First-principles data

* In$_2$YRbI$_6$ in R3, rhombohedral: MS-PBEl (remark: doubtful) electron effective mass 2.19 electron masses
* Pt$_6$Fe$_4$WMo in I4/mmm, tetragonal: DFT-PBEsol density of states within about 0.4 eV of the Fermi level 0.752 states/eV per atom, spin polarisation near the Fermi level -22.72 %, largest spin moment on one atom 2.894 μB, energy of mixing from MoFe2Pt3 and WFe2Pt3 in the P4/mmm structure -1.939 meV/atom
* Nb$_2$SrBa$_3$O$_9$ in P$\bar{3}$m1, trigonal, point defect $\mathrm{Rb_{Ba}}$ (12-fold site), 1 out of 9: DFT-PBEsol net spin moment of the cell 1 μB, largest spin moment on one atom 0.127 μB
* Ga$_3$InN$_2$As$_2$ in Pm, monoclinic, point defect $\mathrm{Sn_{As}}$ (next to 3 Ga and 1 In), 1 out of 8: r2SCAN+SOC density of states within about 0.4 eV of the Fermi level 0.118 states/eV per atom
* MgHN in Ama2, orthorhombic, (110) slab, 3.5 Å thin film: LAK electron affinity 2.48 eV
* SnNi$_6$Te$_2$ in I4mm, tetragonal, (100) slab, 3.7 Å thin film: DFT-PBEsol work function 4.54 eV
* Bi$_2$RuNaO$_6$ in P2$_1$/c, monoclinic: HISS (remark: not the ground state) calculated band gap 1.95 eV
* BaCa3Se4 in P4/mmm: MACE-MPA-0 (machine-learned potential) formation energy -1.97 eV per atom
* Nb$_5$Ta$_5$C$_2$N$_3$ in P3m1, trigonal, point defect $\mathrm{W_{Ta}}$ (site 1 of 5), with 20% tungsten: r2SCAN+rVV10 density of states within about 0.4 eV of the Fermi level 0.392 states/eV per atom
* AlTa$_6$Ti$_8$ in R$\bar{3}$, rhombohedral: DFT-HSE06 (remark: doubtful: it includes the strain energy of another functional's geometry) formation energy 0.02 eV per atom
* W$_3$Ta$_2$ in R$\bar{3}$m, rhombohedral, (11$\bar{2}$0) slab, 9.0 Å thin film: DFT-HSE06 (remark: doubtful: it includes the strain energy of another functional's geometry) surface energy 3.37 J/m²
* GaAgSc in P6$_3$/mmc, hexagonal, (11$\bar{2}$0) slab, 6.7 Å thin film: DFT-r2SCAN work function 4.39 eV
* ZnCoMn$_2$, slab model of the (110) surface, ~8 Å thick: DFT-PBEsol (remark: doubtful) work function 4.51 eV
* ordered BiSe$_{0.75}$S$_{1.25}$ in Cm, monoclinic: r2SCAN+D3(BJ) hole mass (harmonic mean over directions) 0.306 m_e, energy of mixing from BiSe2 and BiS2 in the C2/m structure 10.50 meV/atom
* SnAg$_3$ in I4/mmm, tetragonal, (100) slab, 8.4 Å thin film: BLYP work function 4.04 eV
* B$_5$N$_3$P$_2$ in R3m, rhombohedral, neutral point defect $\mathrm{Vac_{N}}$ (site 3 of 3), 40-atom supercell, referenced to the pure elements: DFT-PBEsol formation energy 3.18 eV